Simulation summary

| Formula | Space group | Method | Formation energy from the elements [eV atom⁻¹] |
|---|---|---|---|
| CsRbLi4F6 | Cmmm | PBEsol | -2.83 |
| half-Heusler TiRhBi | - | LDA | -0.55 |
| Ta4N3 | I4/mmm | r2SCAN | -1.06 |
| Na2LiSb | P63/mmc | r2SCAN | -0.65 |
| LuZr3Al8 | P3m1 | PET-OMat-S (machine-learned potential) | -0.52 |
| K2NaAsBr2Cl4 | I4/mmm | MS-B86bl | -1.31 |
| Cd4As3P5 | P2 | AM05 | -0.07 |
| Ir6Al2B | Fm-3m | PBEsol | -0.39 |